[a tunnelling model on r²SCAN (VASP, relaxed)] Al-for-Ge substitution in layer 1 of a-Ni0.50Ge0.50/Ge interface sample 3 (site 4, NN: 2 Ni + 2 Ge): base-10 logarithm of the contact resistivity in Ω·cm² = -9.26
[LDA (SIESTA, unrelaxed, minimal basis)] Σ11(113) iridium grain boundary containing an interstitial hydrogen impurity at site 1: specific grain boundary resistance = 0.1906 fΩ m²